## Ge(111) terminated with 1 ML H (one per top Ge atom) and loaded with 0.8 HCl/nm², surface area of 1.25 nm² per cell
r2SCAN+rVV10 results
remark: a rebuilt layer, which a real surface needn't reach; this method missed its lab check on level shifts
shift of the vacuum level from the unmodified surface (against the potential deep in the slab): 0.52 eV

## amorphous 1:2:1 indium-gallium-zinc oxide, O atom (bonded to 1 In and 2 Ga; 2.59 Å from the defect) at interstitial H (charge -1; as a hydroxyl; nearest metals Ga at 2.5 Å, Ga at 2.5 Å, Ga at 2.8 Å, In at 2.8 Å and In at 3.0 Å)
LAK on r2SCAN geometries results
remark: such values missed their lab check; a learned potential made the glass; it may ionize in a larger cell; metals trap two of the electrons, and in HSE06 such forms are almost never as stable as charge +1; includes a lasting rearrangement of the glass
quadrupole coupling C_Q of ¹⁷O: 4.89 MHz

## gaseous CH2FCH2, name: 2-fluoroethyl radical
G0W0@ωB97X-D3(BJ)//ωB97X-D3(BJ) results
remark: not checked against measurements
binding energy of occupied level 1 (counted from the highest, with levels of like energy grouped): 9.3 eV
binding energy of occupied level 2 (counted from the highest, with levels of like energy grouped): 13.2 eV
binding energy of occupied level 3 (counted from the highest, with levels of like energy grouped): 13.4 eV
binding energy of occupied level 4 (counted from the highest, with levels of like energy grouped): 15.0 eV
binding energy of occupied level 5 (counted from the highest, with levels of like energy grouped): 16.3 eV
binding energy of occupied level 6 (counted from the highest, with levels of like energy grouped): 16.4 eV

## alpha-quartz SiO₂, S–vacancy complex (SO–VO), charge +1, spin 1/2, about C1 symmetry, nucleus: Si with 4 O at 1.58 to 1.81 Å, part of the defect, 4.5 Å from the atom with the most spin
DFT-HSE06 results
remark: this charge is never the stable one; the isotropic part lacks core polarization
principal ²⁹Si hyperfine value (smallest in size): 0.25 MHz
principal ²⁹Si hyperfine value (middle in size): 0.26 MHz
principal ²⁹Si hyperfine value (largest in size): -0.40 MHz